First-principles data

Compound  Symmetry  System  Functional  Remark  Result
added Mo atom in a-Al₃O₃N  -  charge +3, Fermi level at mid-gap, mean over cells' lowest sites  HSE06 on r2SCAN geometries  not checked against measurements; a learned potential made the glass; the glass settled further in some cells  insertion energy relative to an isolated Mo atom -1.86 eV
antipolar orthorhombic (Pbca) Hf0.5Zr0.5O2 with Zn on 3.12% of the cation sites and compensating vacancies on 1.56% of the O sites  -  clamped to the polar phase's (001) plane at -2% biaxial strain, in its own lowest orientation, one quasi-random Zr16Hf15ZnO63 cell  LDA  not checked against measurements  film energy relative to the polar orthorhombic phase (Pca2_1) film -42.5 meV per formula unit
O vacancy near the interface of the (001) face of monoclinic HfO₂ on amorphous SiO₂  -  0.5 Å into the monoclinic HfO2 from interface 2, total charge +2, reaction: H in the O vacancy + H on a nearby anion → the vacancy + H2  r2SCAN  one path at one site in one model; an end point may not be fully relaxed; more than one step, with one saddle converged; not checked against measurements  reverse reaction barrier 0.94 eV
SiO₂(101) (α-cristobalite, 4.9 single silanols/nm²)  -  band of the Si-O stretch of OH bonded to Si (mixed with the bend of OH bonded to Si; motion of the slab's own bonds; 8 modes per cell) at the reacting site before the step O-H* + HfCl4 → O-HfCl3* + HCl, 1.6 nm² cell  rev-vdW-DF2  not checked against measurements  absolute IR intensity A per cell (E-field perpendicular to the surface) 530 km/mol
Co/Si-terminated CoSi(100) with one Si atom in the outermost plane replaced by Zr  -  -  BEEF-vdW on rescaled rev-vdW-DF2 geometries  the same calculation in rev-vdW-DF2 missed its lab check on pure metals; the clean slab may be magnetic  formation energy of substitutional Zr on the Si site (referenced to the elemental solids) 0.06 eV
bare (111) surface of cubic bixbyite In₂O₃  -  Hf atom (in Cl3Hf; bonded to 3 Cl, and to 3 O of the surface) of reacted HfCl4 (split into Cl3Hf (on In and O) and Cl (on In)), coverage 0.56 per nm²  r2SCAN+rVV10  other products may be lower  min. Hf-Cl bond distance 2.32 Å; distance from Hf to its farthest bonded Cl neighbor 2.60 Å; shortest Hf–O bond length to the surface 2.04 Å; length of the longest bond from hafnium to surface oxygen 2.29 Å; height relative to the topmost heavy atom of the surface before adsorption 1.0 Å
shorted thin-film capacitor of wurtzite-structured Al₀.₆₇Sc₀.₃₃N(0001) with Ti-terminated TiN(111) as top and bottom electrodes  -  8 cation planes thick, ordered alloy with zigzag chains of the rarer cation, rock-salt TiN strained to fit the film, abrupt single-domain model, with Mo in place of the metal of the electrode's first plane at its top interface, polarized away from the top interface  LDA on r2SCAN+rVV10 geometries  not checked against measurements; the electrode is strained by up to 5.6%; an electrode reconstructed  out-of-plane electric field E_film (negative if opposed to the polarization P) 4.2 MV/cm
a-InGaZnO₄  -  O atom (bonded to 3 In and 1 Zn; 2.85 Å from the defect) at an O vacancy with one H 2.4 Å away (charge -1; as H on metal; the missing O was bonded to 3 In and 1 Ga; the metals nearest to the vacant site are Ga at 1.4 Å, In at 1.9 Å, In at 2.1 Å, In at 2.5 Å and Ga at 3.4 Å)  r2SCAN  such values missed their lab check; a learned potential made the glass; it may ionize in a larger cell; metals trap two of the electrons, and in HSE06 such forms are almost never as stable as charge +1  C_Q (e²qQ/h) of ¹⁷O 3.47 MHz; EFG asymmetry parameter η 0.23
O vacancy near the interface of SiO₂ on the polar faces of GaN  -  1.1 Å into the amorphous SiO2 from interface 2, the N face, (000-1), of GaN against SiO2, total charge 0, reaction: Si-Si + HF → Si-F + H-Si  r2SCAN+rVV10  one path at one site in one model; more than one step, with one saddle converged; not checked against measurements  energy at the top of the minimum-energy path relative to the unreacted neutral site and isolated HF 1.24 eV
amorphous ternary oxide containing indium and zinc in a mole ratio of 5 to 1  -  O atom (bonded to 4 In; 3.14 Å from the defect) at an O vacancy with one H 2.3 Å away (charge -1; as H on metal; the missing O was bonded to 1 In and 2 Zn; the metals nearest to the vacant site are Zn at 1.5 Å, Zn at 1.6 Å, In at 1.8 Å, In at 3.0 Å and In at 3.7 Å)  LAK on r2SCAN geometries  such values missed their lab check; a learned potential made the glass; it may ionize in a larger cell; metals trap two of the electrons, and in HSE06 such forms are almost never as stable as charge +1  C_Q (e²qQ/h) of ¹⁷O 1.91 MHz
zinc-blende GaAs  F-43m  Mn on Ga's site, charge -1, spin 5/2, about Td symmetry, nucleus: As with 3 Ga at 2.42 Å and 1 Mn at 2.51 Å, 2.51 Å from the atom with the most spin, mean of 4 alike  HSE06  -  arsenic-75 quadrupolar coupling constant C_Q -96.2 MHz; EFG asymmetry parameter η 0.00; net spin within the atom's Voronoi cell 0.006 electrons; N_p↑ − N_p↓ in the atom's PAW sphere -0.018 electrons; atomic d spin population ρ_d (PAW sphere) 0.005 electrons
β-Ga₂O₃(2̄01) capped with amorphous Al₂O₃  -  O atom (bonded to 3 Ga at 1.82 to 1.98 Å; 4.4 Å from the defect's centre; 5.9 Å into the β-Ga2O3 from the interface) at an O vacancy with added 2 H (charge +4; 2.5 Å into the β-Ga2O3 from the interface) in a stack  HSE06 ΔSCF  atoms' shifts narrowly missed their lab check; one small model of the interface; the glass has partly ordered; includes a wider rearrangement of the stack; atoms move off their sites; the passivant doesn't stay bonded at the defect  ΔBE of the O 1s level relative to the mean β-Ga₂O₃ line without the defect 0.62 eV
beta-Ga₂O₃  -  lithium–hafnium defect pair (Li_Ga–Hf_Ga), charge 0, spin 1/2, on the Ga site with 6 O at a mean 2.00 Å and the Ga site with 6 O at a mean 2.00 Å, about C1 symmetry, nucleus: O with 2 Ga at 1.80 to 1.81 Å and 1 Li at 1.98 Å, 2.91 Å from the atom with the most spin  PBEsol on HSE06 geometries  -  ¹⁷O isotropic hyperfine coupling constant -8.26 MHz; ¹⁷O anisotropic hfi parameter (A∥ − a)/2 -19.7 MHz; ¹⁷O NQCC 3.88 MHz; net spin within the atom's Voronoi cell 0.130 electrons
amorphous ternary oxide containing indium and gallium in a mole ratio of 2 to 1  -  O atom (bonded to 4 In at 2.08 to 2.25 Å), defect-free, quenched sample 4  r2SCAN with semicore states  such values missed their lab check; a learned potential made the glass  C_Q (e²qQ/h) of ¹⁷O -1.40 MHz
lone Zr adatom at a step of W(110) whose edge runs along a close-packed row  -  -  transition-state theory on r2SCAN+rVV10  this method missed its lab check on barriers; the slab's magnetism may be an artefact; the prefactor is assumed, and may be tenfold off  Γ_ex per path for step descent at 25 °C 6.4e-19 s⁻¹; Γ_ex per path for step descent at 100 °C 8.6e-13 s⁻¹; Γ_ex per path for step descent at 250 °C 8.2e-06 s⁻¹; Γ_ex per path for step descent at 400 °C 0.061 s⁻¹
wurtzite Zn₀.₆₇Mg₀.₃₃O with 4.17% of the anions replaced by Se  -  stress-free, one quasi-random Zn32Mg16O46Se2 cell, single domain  HSE06  not checked against measurements  elastic constant C11 199 GPa; elastic constant C12 108 GPa; elastic constant C13 95 GPa; elastic constant C33 188 GPa; elastic constant C44 46 GPa